Relaxed structures from a DFT study of Al(CH3CH(CH2)CH3)I2 adsorbed on Al/Cu-terminated η2-CuAl(001) (axes b < c < a)

They can include metastable forms and reference structures, such as a clean host or a free molecule. Learned potentials proposed many of the starting structures, and made any amorphous part.

A slab (Al61C4Cu55H9I2), relaxed in rev-vdW-DF2 with the first 80 atoms held:
131
Lattice="11.861 0 0 -5.7262 10.3872 0 0 0 30" pbc="T T F"
Al 3.222 1.439 6
Cu 5.719 1.651 6.026
Al -0.295 3.516 6
Cu 2.202 3.728 6.026
Al 8.048 5.594 6
Cu -1.315 5.806 6.026
Al 4.531 7.671 6
Cu 7.028 7.883 6.026
Al 1.013 9.749 6
Cu 3.511 9.961 6.026
Al 8.217 1.863 6.053
Al 4.699 3.94 6.053
Al 1.182 6.018 6.053
Al -2.335 8.095 6.053
Al 6.008 10.173 6.053
Cu 1.074 1.818 7.314
Cu 9.417 3.895 7.314
Cu 5.9 5.973 7.314
Cu 2.382 8.05 7.314
Cu -1.135 10.128 7.314
Cu 10.333 1.429 7.399
Cu 6.815 3.507 7.399
Cu 3.298 5.584 7.399
Cu -0.219 7.662 7.399
Cu -3.737 9.739 7.399
Al 5.745 1.694 8.638
Al 2.228 3.772 8.638
Al -1.29 5.849 8.638
Al 7.054 7.926 8.638
Al 3.536 10.004 8.638
Al 2.954 0.985 8.86
Al -0.563 3.063 8.86
Al 7.78 5.14 8.86
Al 4.263 7.217 8.86
Al 0.745 9.295 8.86
Al 0.163 0.276 9.083
Al 8.507 2.353 9.083
Al 4.989 4.431 9.083
Al 1.472 6.508 9.083
Al -2.046 8.586 9.083
Cu 7.436 0.541 10.321
Cu 3.919 2.618 10.321
Cu 0.401 4.696 10.321
Cu -3.116 6.773 10.321
Cu 5.227 8.851 10.321
Cu 4.834 0.152 10.406
Cu 1.317 2.229 10.406
Cu -2.201 4.307 10.406
Cu 6.143 6.384 10.406
Cu 2.625 8.462 10.406
Al 9.552 0.107 11.668
Cu 0.189 0.319 11.694
Al 2.686 0.531 11.72
Al 6.035 2.185 11.668
Cu 8.532 2.397 11.694
Al -0.832 2.608 11.72
Al 2.517 4.262 11.668
Cu 5.015 4.474 11.694
Al 7.512 4.686 11.72
Al -1 6.34 11.668
Cu 1.497 6.551 11.694
Al 3.995 6.763 11.72
Al -4.518 8.417 11.668
Cu -2.02 8.629 11.694
Al 0.477 8.841 11.72
Cu 7.404 0.486 12.982
Cu 3.886 2.564 12.982
Cu 0.369 4.641 12.982
Cu -3.148 6.718 12.982
Cu 5.195 8.796 12.982
Cu 4.802 0.097 13.067
Cu 1.284 2.175 13.067
Cu -2.233 4.252 13.067
Cu 6.111 6.33 13.067
Cu 2.593 8.407 13.067
Al 0.214 0.362 14.305
Al 8.557 2.44 14.305
Al 5.04 4.517 14.305
Al 1.523 6.595 14.305
Al -1.995 8.672 14.305
Al 5.785 1.766 14.532
Al 2.267 3.839 14.536
Al -1.246 5.92 14.532
Al 7.101 7.979 14.544
Al 3.562 10.072 14.542
Al 7.827 5.17 14.733
Al 0.751 9.35 14.737
Al 2.982 1.04 14.761
Al -0.529 3.115 14.76
Al 4.291 7.268 14.763
Cu 3.221 5.455 16.045
Cu 10.256 1.288 16.072
Cu 6.728 3.376 16.073
Cu -0.29 7.522 16.073
Cu 5.484 9.285 16.133
Cu -3.825 9.602 16.078
Cu 7.715 0.977 16.182
Cu 4.185 3.072 16.195
Cu 0.67 5.147 16.198
Cu -2.867 7.23 16.182
Al 0.581 0.985 17.148
Al 8.931 3.088 17.113
Al 5.428 5.205 17.116
Al 1.933 7.26 17.129
Al -1.607 9.314 17.111
Cu 7.868 5.319 17.222
Cu 0.861 9.455 17.229
Cu 3.052 1.148 17.265
Al 5.536 1.311 17.309
Cu -0.469 3.226 17.263
Al 2.002 3.39 17.319
Al -1.524 5.479 17.308
Cu 4.367 7.397 17.273
Al 6.857 7.613 17.486
Al 3.359 9.684 17.483
H 3.184 4.963 19.55
Al 4.506 7.679 19.623
H 5.677 4.92 19.891
I 7.183 8.12 20.178
I 3.694 10.269 20.156
H 4.941 3.335 20.25
C 4.982 4.389 20.569
C 3.591 5.025 20.584
C 3.653 6.51 20.982
H 2.629 6.911 21.108
H 2.585 3.175 21.173
C 2.645 4.229 21.488
H 1.628 4.649 21.466
H 5.437 4.425 21.573
H 4.153 6.623 21.961
H 2.997 4.253 22.532

A slab (Al61C4Cu55H9I2), relaxed in rev-vdW-DF2 with the first 80 atoms held:
131
Lattice="11.861 0 0 -5.7262 10.3872 0 0 0 30" pbc="T T F"
Al 3.222 1.439 6
Cu 5.719 1.651 6.026
Al -0.295 3.516 6
Cu 2.202 3.728 6.026
Al 8.048 5.594 6
Cu -1.315 5.806 6.026
Al 4.531 7.671 6
Cu 7.028 7.883 6.026
Al 1.013 9.749 6
Cu 3.511 9.961 6.026
Al 8.217 1.863 6.053
Al 4.699 3.94 6.053
Al 1.182 6.018 6.053
Al -2.335 8.095 6.053
Al 6.008 10.173 6.053
Cu 1.074 1.818 7.314
Cu 9.417 3.895 7.314
Cu 5.9 5.973 7.314
Cu 2.382 8.05 7.314
Cu -1.135 10.128 7.314
Cu 10.333 1.429 7.399
Cu 6.815 3.507 7.399
Cu 3.298 5.584 7.399
Cu -0.219 7.662 7.399
Cu -3.737 9.739 7.399
Al 5.745 1.694 8.638
Al 2.228 3.772 8.638
Al -1.29 5.849 8.638
Al 7.054 7.926 8.638
Al 3.536 10.004 8.638
Al 2.954 0.985 8.86
Al -0.563 3.063 8.86
Al 7.78 5.14 8.86
Al 4.263 7.217 8.86
Al 0.745 9.295 8.86
Al 0.163 0.276 9.083
Al 8.507 2.353 9.083
Al 4.989 4.431 9.083
Al 1.472 6.508 9.083
Al -2.046 8.586 9.083
Cu 7.436 0.541 10.321
Cu 3.919 2.618 10.321
Cu 0.401 4.696 10.321
Cu -3.116 6.773 10.321
Cu 5.227 8.851 10.321
Cu 4.834 0.152 10.406
Cu 1.317 2.229 10.406
Cu -2.201 4.307 10.406
Cu 6.143 6.384 10.406
Cu 2.625 8.462 10.406
Al 9.552 0.107 11.668
Cu 0.189 0.319 11.694
Al 2.686 0.531 11.72
Al 6.035 2.185 11.668
Cu 8.532 2.397 11.694
Al -0.832 2.608 11.72
Al 2.517 4.262 11.668
Cu 5.015 4.474 11.694
Al 7.512 4.686 11.72
Al -1 6.34 11.668
Cu 1.497 6.551 11.694
Al 3.995 6.763 11.72
Al -4.518 8.417 11.668
Cu -2.02 8.629 11.694
Al 0.477 8.841 11.72
Cu 7.404 0.486 12.982
Cu 3.886 2.564 12.982
Cu 0.369 4.641 12.982
Cu -3.148 6.718 12.982
Cu 5.195 8.796 12.982
Cu 4.802 0.097 13.067
Cu 1.284 2.175 13.067
Cu -2.233 4.252 13.067
Cu 6.111 6.33 13.067
Cu 2.593 8.407 13.067
Al 0.214 0.362 14.305
Al 8.557 2.44 14.305
Al 5.04 4.517 14.305
Al 1.523 6.595 14.305
Al -1.995 8.672 14.305
Al 5.784 1.765 14.53
Al 2.294 3.838 14.501
Al -1.259 5.944 14.492
Al 7.098 7.992 14.531
Al 3.575 10.073 14.533
Al 2.979 1.034 14.749
Al 7.81 5.184 14.744
Al -0.537 3.107 14.765
Al 4.291 7.265 14.761
Al 0.775 9.344 14.764
Cu 10.25 1.289 16.074
Cu 6.762 3.346 16.08
Cu 0.647 5.109 16.096
Cu 3.206 5.434 16.08
Cu -0.306 7.507 16.08
Cu 5.473 9.278 16.15
Cu -3.85 9.615 16.078
Cu 7.696 0.966 16.162
Cu 4.178 3.051 16.18
Cu -2.861 7.209 16.181
Al 5.418 5.133 17.111
Al 1.89 7.215 17.135
Al -1.639 9.299 17.113
Cu 3.023 1.132 17.241
Al 1.953 3.325 17.249
Cu 7.873 5.271 17.234
Al -1.551 5.381 17.226
Al 5.511 1.301 17.306
Cu -0.48 3.197 17.267
Cu 4.35 7.365 17.264
Al 6.825 7.532 17.308
Cu 0.833 9.441 17.268
Al 3.319 9.632 17.333
Al 0.507 0.891 17.409
Al 8.883 2.955 17.416
H 0.777 5.611 19.497
Al -0.587 2.945 19.622
H -1.689 5.772 19.991
I 0.209 0.345 20.104
I 8.59 2.537 20.14
H -0.858 7.324 20.279
C 0.428 5.574 20.554
C -0.928 6.277 20.616
C 0.312 4.096 20.966
H 1.321 3.656 21.081
H 1.56 7.375 21.068
H 2.458 5.855 21.313
C 1.466 6.325 21.394
H -1.319 6.275 21.648
H -0.176 4.012 21.954
H 1.178 6.324 22.457

A slab (Al61C4Cu55H9I2), relaxed in rev-vdW-DF2 with the first 80 atoms held:
131
Lattice="11.861 0 0 -5.7262 10.3872 0 0 0 30" pbc="T T F"
Al 3.222 1.439 6
Cu 5.719 1.651 6.026
Al -0.295 3.516 6
Cu 2.202 3.728 6.026
Al 8.048 5.594 6
Cu -1.315 5.806 6.026
Al 4.531 7.671 6
Cu 7.028 7.883 6.026
Al 1.013 9.749 6
Cu 3.511 9.961 6.026
Al 8.217 1.863 6.053
Al 4.699 3.94 6.053
Al 1.182 6.018 6.053
Al -2.335 8.095 6.053
Al 6.008 10.173 6.053
Cu 1.074 1.818 7.314
Cu 9.417 3.895 7.314
Cu 5.9 5.973 7.314
Cu 2.382 8.05 7.314
Cu -1.135 10.128 7.314
Cu 10.333 1.429 7.399
Cu 6.815 3.507 7.399
Cu 3.298 5.584 7.399
Cu -0.219 7.662 7.399
Cu -3.737 9.739 7.399
Al 5.745 1.694 8.638
Al 2.228 3.772 8.638
Al -1.29 5.849 8.638
Al 7.054 7.926 8.638
Al 3.536 10.004 8.638
Al 2.954 0.985 8.86
Al -0.563 3.063 8.86
Al 7.78 5.14 8.86
Al 4.263 7.217 8.86
Al 0.745 9.295 8.86
Al 0.163 0.276 9.083
Al 8.507 2.353 9.083
Al 4.989 4.431 9.083
Al 1.472 6.508 9.083
Al -2.046 8.586 9.083
Cu 7.436 0.541 10.321
Cu 3.919 2.618 10.321
Cu 0.401 4.696 10.321
Cu -3.116 6.773 10.321
Cu 5.227 8.851 10.321
Cu 4.834 0.152 10.406
Cu 1.317 2.229 10.406
Cu -2.201 4.307 10.406
Cu 6.143 6.384 10.406
Cu 2.625 8.462 10.406
Al 9.552 0.107 11.668
Cu 0.189 0.319 11.694
Al 2.686 0.531 11.72
Al 6.035 2.185 11.668
Cu 8.532 2.397 11.694
Al -0.832 2.608 11.72
Al 2.517 4.262 11.668
Cu 5.015 4.474 11.694
Al 7.512 4.686 11.72
Al -1 6.34 11.668
Cu 1.497 6.551 11.694
Al 3.995 6.763 11.72
Al -4.518 8.417 11.668
Cu -2.02 8.629 11.694
Al 0.477 8.841 11.72
Cu 7.404 0.486 12.982
Cu 3.886 2.564 12.982
Cu 0.369 4.641 12.982
Cu -3.148 6.718 12.982
Cu 5.195 8.796 12.982
Cu 4.802 0.097 13.067
Cu 1.284 2.175 13.067
Cu -2.233 4.252 13.067
Cu 6.111 6.33 13.067
Cu 2.593 8.407 13.067
Al 0.214 0.362 14.305
Al 8.557 2.44 14.305
Al 5.04 4.517 14.305
Al 1.523 6.595 14.305
Al -1.995 8.672 14.305
Al 5.781 1.765 14.531
Al 2.296 3.844 14.492
Al -1.264 5.939 14.501
Al 7.097 7.995 14.53
Al 3.578 10.071 14.533
Al 2.978 1.032 14.744
Al 7.811 5.186 14.749
Al -0.537 3.107 14.765
Al 4.292 7.267 14.764
Al 0.774 9.342 14.76
Cu 7.692 0.963 16.15
Cu 10.251 1.289 16.075
Cu 6.762 3.348 16.078
Cu 0.644 5.11 16.096
Cu 3.205 5.433 16.08
Cu -0.306 7.509 16.08
Cu -3.851 9.614 16.08
Cu 4.177 3.053 16.181
Cu -2.862 7.209 16.18
Cu 5.474 9.283 16.163
Al 5.417 5.131 17.113
Al 1.889 7.215 17.135
Al -1.638 9.3 17.111
Cu 3.024 1.13 17.234
Al 1.944 3.316 17.226
Cu 7.875 5.271 17.242
Al -1.549 5.393 17.249
Al 5.51 1.303 17.308
Cu -0.485 3.2 17.267
Cu 4.348 7.365 17.269
Al 6.822 7.531 17.307
Cu 0.833 9.442 17.264
Al 3.316 9.634 17.334
Al 0.508 0.896 17.416
Al 8.88 2.951 17.409
H 1.01 5.477 19.497
Al -0.652 2.986 19.622
H 2.355 3.402 19.988
I 0.286 0.439 20.141
I 8.548 2.424 20.104
H 3.305 4.885 20.275
C 2.426 4.313 20.613
C 1.15 5.154 20.553
C -0.084 4.332 20.967
H -0.96 4.998 21.083
H 2.171 7.019 21.068
H 0.406 7.062 21.314
C 1.301 6.426 21.394
H 2.616 3.97 21.644
H 0.082 3.864 21.954
H 1.441 6.173 22.457

A slab (Al61C4Cu55H9I2), relaxed in rev-vdW-DF2 with the first 80 atoms held:
131
Lattice="11.861 0 0 -5.7262 10.3872 0 0 0 30" pbc="T T F"
Al 3.222 1.439 6
Cu 5.719 1.651 6.026
Al -0.295 3.516 6
Cu 2.202 3.728 6.026
Al 8.048 5.594 6
Cu -1.315 5.806 6.026
Al 4.531 7.671 6
Cu 7.028 7.883 6.026
Al 1.013 9.749 6
Cu 3.511 9.961 6.026
Al 8.217 1.863 6.053
Al 4.699 3.94 6.053
Al 1.182 6.018 6.053
Al -2.335 8.095 6.053
Al 6.008 10.173 6.053
Cu 1.074 1.818 7.314
Cu 9.417 3.895 7.314
Cu 5.9 5.973 7.314
Cu 2.382 8.05 7.314
Cu -1.135 10.128 7.314
Cu 10.333 1.429 7.399
Cu 6.815 3.507 7.399
Cu 3.298 5.584 7.399
Cu -0.219 7.662 7.399
Cu -3.737 9.739 7.399
Al 5.745 1.694 8.638
Al 2.228 3.772 8.638
Al -1.29 5.849 8.638
Al 7.054 7.926 8.638
Al 3.536 10.004 8.638
Al 2.954 0.985 8.86
Al -0.563 3.063 8.86
Al 7.78 5.14 8.86
Al 4.263 7.217 8.86
Al 0.745 9.295 8.86
Al 0.163 0.276 9.083
Al 8.507 2.353 9.083
Al 4.989 4.431 9.083
Al 1.472 6.508 9.083
Al -2.046 8.586 9.083
Cu 7.436 0.541 10.321
Cu 3.919 2.618 10.321
Cu 0.401 4.696 10.321
Cu -3.116 6.773 10.321
Cu 5.227 8.851 10.321
Cu 4.834 0.152 10.406
Cu 1.317 2.229 10.406
Cu -2.201 4.307 10.406
Cu 6.143 6.384 10.406
Cu 2.625 8.462 10.406
Al 9.552 0.107 11.668
Cu 0.189 0.319 11.694
Al 2.686 0.531 11.72
Al 6.035 2.185 11.668
Cu 8.532 2.397 11.694
Al -0.832 2.608 11.72
Al 2.517 4.262 11.668
Cu 5.015 4.474 11.694
Al 7.512 4.686 11.72
Al -1 6.34 11.668
Cu 1.497 6.551 11.694
Al 3.995 6.763 11.72
Al -4.518 8.417 11.668
Cu -2.02 8.629 11.694
Al 0.477 8.841 11.72
Cu 7.404 0.486 12.982
Cu 3.886 2.564 12.982
Cu 0.369 4.641 12.982
Cu -3.148 6.718 12.982
Cu 5.195 8.796 12.982
Cu 4.802 0.097 13.067
Cu 1.284 2.175 13.067
Cu -2.233 4.252 13.067
Cu 6.111 6.33 13.067
Cu 2.593 8.407 13.067
Al 0.214 0.362 14.305
Al 8.557 2.44 14.305
Al 5.04 4.517 14.305
Al 1.523 6.595 14.305
Al -1.995 8.672 14.305
Al 5.79 1.76 14.528
Al 2.268 3.841 14.532
Al -1.252 5.921 14.527
Al 7.12 7.993 14.5
Al 3.565 10.097 14.494
Al 7.805 5.189 14.748
Al 0.776 9.339 14.745
Al 2.982 1.031 14.758
Al -0.536 3.11 14.759
Al 4.292 7.266 14.781
Cu 10.246 1.274 16.082
Cu 4.163 3.044 16.143
Cu 6.703 3.382 16.076
Cu 0.658 5.117 16.149
Cu 3.217 5.446 16.076
Cu -0.274 7.502 16.076
Cu 5.471 9.259 16.092
Cu -3.83 9.588 16.082
Cu 7.691 0.977 16.18
Cu -2.858 7.206 16.18
Al 0.583 0.986 17.13
Al 8.913 3.064 17.116
Al -1.618 9.287 17.112
Cu 7.848 5.285 17.24
Al 6.778 7.476 17.248
Cu 0.839 9.425 17.235
Al 3.275 9.538 17.232
Cu 3.041 1.133 17.261
Al 5.515 1.3 17.304
Cu -0.475 3.211 17.262
Al 2.01 3.403 17.331
Al -1.524 5.456 17.302
Cu 4.347 7.354 17.305
Al 5.331 5.042 17.411
Al 1.844 7.106 17.412
H 5.786 9.821 19.376
Al 4.206 7.086 19.666
H 3.255 9.927 20.013
I 5.017 4.455 20.083
I 1.489 6.6 20.091
C 6.018 10.078 20.427
H -0.044 0.788 20.499
H -4.854 9.653 20.661
C 3.575 10.163 21.047
H 9.338 0.873 21.133
C 4.875 7.992 21.311
C 4.932 9.528 21.356
H 5.881 7.573 21.498
H 2.787 9.789 21.718
H 4.234 7.612 22.128
H 5.207 9.827 22.387

A slab (Al61C4Cu55H9I2), relaxed in rev-vdW-DF2 with the first 80 atoms held:
131
Lattice="11.861 0 0 -5.7262 10.3872 0 0 0 30" pbc="T T F"
Al 3.222 1.439 6
Cu 5.719 1.651 6.026
Al -0.295 3.516 6
Cu 2.202 3.728 6.026
Al 8.048 5.594 6
Cu -1.315 5.806 6.026
Al 4.531 7.671 6
Cu 7.028 7.883 6.026
Al 1.013 9.749 6
Cu 3.511 9.961 6.026
Al 8.217 1.863 6.053
Al 4.699 3.94 6.053
Al 1.182 6.018 6.053
Al -2.335 8.095 6.053
Al 6.008 10.173 6.053
Cu 1.074 1.818 7.314
Cu 9.417 3.895 7.314
Cu 5.9 5.973 7.314
Cu 2.382 8.05 7.314
Cu -1.135 10.128 7.314
Cu 10.333 1.429 7.399
Cu 6.815 3.507 7.399
Cu 3.298 5.584 7.399
Cu -0.219 7.662 7.399
Cu -3.737 9.739 7.399
Al 5.745 1.694 8.638
Al 2.228 3.772 8.638
Al -1.29 5.849 8.638
Al 7.054 7.926 8.638
Al 3.536 10.004 8.638
Al 2.954 0.985 8.86
Al -0.563 3.063 8.86
Al 7.78 5.14 8.86
Al 4.263 7.217 8.86
Al 0.745 9.295 8.86
Al 0.163 0.276 9.083
Al 8.507 2.353 9.083
Al 4.989 4.431 9.083
Al 1.472 6.508 9.083
Al -2.046 8.586 9.083
Cu 7.436 0.541 10.321
Cu 3.919 2.618 10.321
Cu 0.401 4.696 10.321
Cu -3.116 6.773 10.321
Cu 5.227 8.851 10.321
Cu 4.834 0.152 10.406
Cu 1.317 2.229 10.406
Cu -2.201 4.307 10.406
Cu 6.143 6.384 10.406
Cu 2.625 8.462 10.406
Al 9.552 0.107 11.668
Cu 0.189 0.319 11.694
Al 2.686 0.531 11.72
Al 6.035 2.185 11.668
Cu 8.532 2.397 11.694
Al -0.832 2.608 11.72
Al 2.517 4.262 11.668
Cu 5.015 4.474 11.694
Al 7.512 4.686 11.72
Al -1 6.34 11.668
Cu 1.497 6.551 11.694
Al 3.995 6.763 11.72
Al -4.518 8.417 11.668
Cu -2.02 8.629 11.694
Al 0.477 8.841 11.72
Cu 7.404 0.486 12.982
Cu 3.886 2.564 12.982
Cu 0.369 4.641 12.982
Cu -3.148 6.718 12.982
Cu 5.195 8.796 12.982
Cu 4.802 0.097 13.067
Cu 1.284 2.175 13.067
Cu -2.233 4.252 13.067
Cu 6.111 6.33 13.067
Cu 2.593 8.407 13.067
Al 0.214 0.362 14.305
Al 8.557 2.44 14.305
Al 5.04 4.517 14.305
Al 1.523 6.595 14.305
Al -1.995 8.672 14.305
Al 5.769 1.761 14.541
Al 2.267 3.844 14.531
Al -1.247 5.922 14.528
Al 7.098 7.995 14.533
Al 3.584 10.058 14.54
Al 2.958 1.04 14.734
Al 4.308 7.248 14.736
Al -0.536 3.119 14.757
Al 7.816 5.19 14.757
Al 0.778 9.348 14.782
Cu -0.294 7.532 16.048
Cu 7.688 0.966 16.133
Cu 10.247 1.294 16.065
Cu 6.739 3.364 16.068
Cu 3.211 5.454 16.073
Cu -3.809 9.598 16.073
Cu 4.195 3.055 16.175
Cu 0.667 5.148 16.197
Cu -2.848 7.224 16.197
Cu 5.476 9.303 16.177
Al 0.599 0.999 17.112
Al 5.413 5.163 17.11
Al 1.91 7.274 17.129
Al -1.582 9.34 17.123
Cu 3.069 1.145 17.224
Al 8.919 3.051 17.152
Cu 4.348 7.396 17.228
Cu -0.467 3.219 17.259
Al 2.016 3.386 17.308
Cu 7.871 5.3 17.259
Al -1.523 5.454 17.297
Al 6.821 7.556 17.311
Cu 0.85 9.466 17.321
Al 5.566 1.374 17.482
Al 3.346 9.697 17.483
H -0.49 7.029 19.439
Al 1.045 9.776 19.675
H -1.861 9.194 19.936
I 5.902 2.014 20.123
I 3.74 10.344 20.119
H -1.572 6.14 20.548
C -0.649 6.739 20.495
H 0.194 6.095 20.79
C -1.95 8.842 20.984
H -2.89 8.272 21.056
C 0.569 8.791 21.343
C -0.742 7.988 21.374
H 1.423 8.127 21.566
H -2.039 9.738 21.616
H 0.565 9.562 22.136
H -0.906 7.643 22.414
